PBEsol ΔSCF on r2SCAN+rVV10 geometries predicts that a Ru atom (bonded to 7 C, and to 3 Ru of the surface) of intact adsorbed tricarbonyl(2,3-dimethylbutadiene)ruthenium on clean Ru(0001) (0.99 nm⁻² coverage) (remark: its lab check passed, but had no case like this; at best metastable, as a reacted form is lower; less sure for a transition metal in a compound) has a Ru 3d5/2 core-level binding energy relative to E<sub>F</sub> (calibrated against one experimental peak) of 280.51 eV and a Ru 3d5/2 binding energy shift relative to the substrate peak of 0.51 eV.